r²SCAN predicts that a neutral missing yttrium atom in LaMg5Y2 in I4/mmm, tetragonal (40-atom host supercell, chemical potentials taken from the elemental phases) has a ΔE_f of 1.6 eV.

r²SCAN predicts that YRh3Cu2 in P6/mmm has a DOS near E_F (about ±0.4 eV) of 0.886 states/eV per atom.

r²SCAN predicts that a neutral missing rhodium atom (site 3 of 3) in Ni2Rh5 in I4/mmm, tetragonal (periodic cell with 35 atoms) (remark: doubtful) has a cell spin magnetic moment of 14.05 Bohr magnetons.

PBEsol gives AuLaZn2 in Cmcm, orthorhombic an enthalpy of formation of -0.5 eV per atom.